Calculated properties

DFT-r2SCAN run on Au at the Σ3 (112)[1-10] symmetric tilt grain boundary in fcc Cu, substituting for Cu 3.2 Å from the boundary plane, one solute atom per 0.63 nm² (remark: this method missed its lab check) finished: E_seg relative to a substitutional site in bulk Cu (negative if bound) = -0.20 eV
DFT-r2SCAN run on Zn at the coincidence interface of Cu(111) with C-terminated 3C-SiC(-1-1-1), substituting on the most open Cu site, one solute atom per 0.72 nm², matched at 13:9 surface cells, rotated by 13.9°, SiC strained by -1.4% and -1.4% (remark: not checked against measurements; an idealized interface, with no sites tried inside the SiC) finished: E_seg relative to a substitutional site in bulk Cu (negative if bound) = -0.02 eV